## AlVO4 (aluminum vanadate) [F-43m], under 3 GPa
PBEsol results
lowest optical phonon at the zone centre (negative if imaginary): -95.93 cm⁻¹

## Mg2SnGeAs4 [I-4], same cell size and shape as Cd2SnGeAs4
r2SCAN results
lowest optical phonon at the zone centre (negative if imaginary): 74.70 cm⁻¹

## Cd2Hg3Te5 [R3m], -3% biaxial strain in the (0001) plane
Stillinger-Weber (force field) results
lowest optical phonon at the zone centre (negative if imaginary): 23.37 cm⁻¹

## Na2ZnSiSe2S2 [C2]
PBEsol results
lowest optical phonon at the zone centre (negative if imaginary): 64.37 cm⁻¹
mean electronic relative permittivity: 5.121
long-wavelength refractive index (mean over directions): 2.263

## 1T-tantalum diselenide, under uniaxial strain of +1.6% in the [11-20] direction, other dimensions fixed
rev-vdW-DF2 results
lowest optical phonon at the zone centre (negative if imaginary): 144.9 cm⁻¹

## HfAl5 [Cmmm], +1% uniaxial strain along [001]
r2SCAN results
lowest optical phonon at the zone centre (negative if imaginary): 158.5 cm⁻¹

## Cu2GeS3 (copper germanium sulfide) [Imm2]
r2SCAN results
lowest optical phonon at the zone centre (negative if imaginary): 68.52 cm⁻¹
mean lattice thermal conductivity at 300 K: 6.596 W/(m K)
mean lattice thermal conductivity at 300 K with a single isotope of each element: 6.651 W/(m K)
lab value: Cu2GeS3 (phase not stated): thermal conductivity 1.2 W/(m K) (300 K, with excess Ge)

## FeAsTe [P21/c], uniaxial strain ε = -3% along [010]
HISS results
lowest optical phonon at the zone centre (negative if imaginary): 112.3 cm⁻¹

## Nb6Mo [C2/m]
r2SCAN results
lowest optical phonon at the zone centre (negative if imaginary): 95.78 cm⁻¹

## Ba2IrO4 [I4/mmm], -1% uniaxial strain along [110]
r2SCAN results
lowest optical phonon at the zone centre (negative if imaginary): 94.10 cm⁻¹

## Ca3YLu2Rh6 [Cmmm]
r2SCAN results
lowest optical phonon at the zone centre (negative if imaginary): 78.01 cm⁻¹

## LuMgTi4Co6 [I4/mmm]
PBEsol results
lowest optical phonon at the zone centre (negative if imaginary): 89.83 cm⁻¹

## MgZn2Se3 [Cmc21], same cell size and shape as MgZn2S3
PBEsol results
lowest optical phonon at the zone centre (negative if imaginary): 19.14 cm⁻¹
mean electronic relative permittivity: 6.233
long-wavelength refractive index (mean over directions): 2.497

## CuFeI4 [I-4]
r2SCAN results
remark: not the ground state
lowest optical phonon at the zone centre (negative if imaginary): 40.22 cm⁻¹

## Ag3Ga [Pm-3m]
LDA results
lowest optical phonon at the zone centre (negative if imaginary): 95.24 cm⁻¹

## PdPtAgAl [I4/mmm]
SevenNet-0 (machine-learned potential) results
lowest optical phonon at the zone centre (negative if imaginary): 77.32 cm⁻¹

## SnHfO4 [Pmmm]
PBEsol results
lowest optical phonon at the zone centre (negative if imaginary): 60.52 cm⁻¹

## CaCd2GeSi [I4mm]
MACE-MPA-0 (machine-learned potential) results
lowest optical phonon at the zone centre (negative if imaginary): 55.15 cm⁻¹

## HfCoGe2 [P4/nmm], +4.5% (110) biaxial strain, out-of-plane dimension fixed
PET-OMat-S (machine-learned potential) results
lowest optical phonon at the zone centre (negative if imaginary): 68.69 cm⁻¹

## Al5P2As2Bi [R3m], -0.5% biaxial strain in the (0001) plane
r2SCAN results
lowest optical phonon at the zone centre (negative if imaginary): 38.02 cm⁻¹

## Au4AgIn [C2/m], uniaxial strain ε = +0.8% along [001]
r2SCAN results
lowest optical phonon at the zone centre (negative if imaginary): 39.87 cm⁻¹

## Sc3Co6ZnIn2 [C2/m]
r2SCAN results
lowest optical phonon at the zone centre (negative if imaginary): 86.88 cm⁻¹

## Cu3In2Ge [P6/mmm], same cell size and shape as Ni3In2Ge
r2SCAN results
lowest optical phonon at the zone centre (negative if imaginary): 66.91 cm⁻¹

## RbBaHgSb [F-43m]
PET-MAD-S 1.6+D3(BJ) (machine-learned potential) results
lowest optical phonon at the zone centre (negative if imaginary): 42.02 cm⁻¹